DFT results

At the r²SCAN ΔSCF on r²SCAN+rVV10 geometries level, a surface Mo atom (bonded to H, O and 10 Mo; 1.1 Å below the adsorbate-free surface's top heavy atom) beside intact adsorbed SiHMe3 on O-covered Mo(110) (0.50 ML, threefold sites, 2×1) (coverage 0.89 per nm²) (remark: its lab check passed, but had no case like this; at best metastable, as a reacted form is lower) shows a Mo 3d5/2 BE (vs. E$_{F}$, one-point calibration to experiment) of 228.09 eV, a Mo 3d5/2 BE shift from the substrate signal of 0.19 eV, an initial-state Mo 3d5/2 chemical shift referenced to the substrate signal of 0.33 eV and a final-state relaxation term in BE(Mo 3d5/2) − BE(substrate Mo 3d5/2) of -0.14 eV.